First-principles data

Task: estimate the r2SCAN + SOC result for intermetallic FeNi₉Ga₂ [No. 123].
Answer: spin magnetization 0.65 T

Q: What does r2SCAN + SOC give for Rb₃VOF₅ [No. 107]?
A: The spin magnetization is 0.06 T.

Q: What does r2SCAN + SOC give for YFe2Al3 [Cmcm]?
A: The spin magnetization is 0.43 T.

Task: estimate the r2SCAN + SOC result for intermetallic Cr₂MnCo [No. 216].
Answer: spin magnetization 0.95 T

Task: estimate the r2SCAN + SOC result for intermetallic Fe₂Zn₁₁ [No. 217].
Answer: spin magnetization 0.26 T

Task: estimate the r2SCAN + SOC result for intermetallic MgVFe₄ [No. 216].
Answer: spin magnetization 1.02 T

Task: estimate the r2SCAN + SOC result for TiMn [Pm-3m].
Answer: spin magnetization 0.40 T

Task: estimate the r2SCAN + SOC result for intermetallic BaCoGa [No. 11].
Answer: spin magnetization 0.17 T

Q: What does r2SCAN + SOC give for intermetallic Sc₃MnGa₂ [No. 65]?
A: The spin magnetization is 0.31 T.

Q: What does r2SCAN + SOC give for LiVO(PO4)·2H2O [Cmce]?
A: The spin magnetization is 0.09 T.

Task: estimate the r2SCAN + SOC result for LiGdCr₂O₈ (lithium gadolinium chromium oxide) [No. 119].
Answer: spin magnetization 0.52 T

Q: What does r2SCAN + SOC give for HfFe4Ag [F-43m]?
A: The spin magnetization is 1.25 T.

Task: estimate the r2SCAN + SOC result for intermetallic CrMnAl₂ [No. 99].
Answer: spin magnetization 0.16 T

Task: estimate the r2SCAN + SOC result for intermetallic WMnCo₂ [No. 225].
Answer: spin magnetization 1.54 T

Q: What does r2SCAN + SOC give for ZnMnCr₄Te₈ (zinc manganese chromium telluride) [No. 216]?
A: The spin magnetization is 0.53 T.

Q: What does r2SCAN + SOC give for KPbMoF₆ (potassium lead molybdenum fluoride) [No. 163]?
A: The spin magnetization is 0.21 T.

Task: estimate the r2SCAN + SOC result for intermetallic FeNi₁₅Al₄ [No. 123].
Answer: spin magnetization 0.48 T

Task: estimate the r2SCAN + SOC result for NaBaMoF₆ (sodium barium molybdenum fluoride) [No. 149].
Answer: spin magnetization 0.22 T

Task: estimate the r2SCAN + SOC result for intermetallic Ti₆VIn [No. 166].
Answer: spin magnetization 0.37 T

Task: estimate the r2SCAN + SOC result for CrFe₁₄Si (chromium iron silicide) [No. 65].
Answer: spin magnetization 2.05 T

Q: What does r2SCAN + SOC give for Sr₂Cu₃O₄Cl₂ [No. 139]?
A: The spin magnetization is 0.06 T.

Task: estimate the r2SCAN + SOC result for CrMn2Co [Fm-3m].
Answer: spin magnetization 1.15 T

Q: What does r2SCAN + SOC give for Fr2KGdCl6 [Fm-3m]?
A: The spin magnetization is 0.23 T.

Task: estimate the r2SCAN + SOC result for AlCr₄S₈ (aluminum chromium sulfide) [No. 216].
Answer: spin magnetization 0.53 T

Q: What does r2SCAN + SOC give for intermetallic LaFe₅Al₇ [No. 44]?
A: The spin magnetization is 0.67 T.
Experimentally, LaFe5Al7 (phase not stated) has a saturation moment per atom of 0.415 μB (iron magnetization per formula unit).

Q: What does r2SCAN + SOC give for intermetallic TaFe₄Sn [No. 216]?
A: The spin magnetization is 1.25 T.

Task: estimate the r2SCAN + SOC result for intermetallic TaFe₄In [No. 216].
Answer: spin magnetization 1.14 T

Q: What does r2SCAN + SOC give for intermetallic Fe₄Pd₅Cu [No. 123]?
A: The spin magnetization is 1.22 T.

Task: estimate the r2SCAN + SOC result for mitscherlichite (K₂CuCl₄·2H₂O).
Answer: spin magnetization 0.05 T

Task: estimate the r2SCAN + SOC result for intermetallic MnNi₁₂Sn₃ [No. 123].
Answer: spin magnetization 0.41 T

Task: estimate the r2SCAN + SOC result for MnRhSb [F-43m].
Answer: spin magnetization 0.76 T
As measured, MnRhSb (F-43m) has a saturation moment per atom of 1.21 μB (C1_b half-Heusler).

Q: What does r2SCAN + SOC give for intermetallic MoFe₄Cu [No. 216]?
A: The spin magnetization is 1.14 T.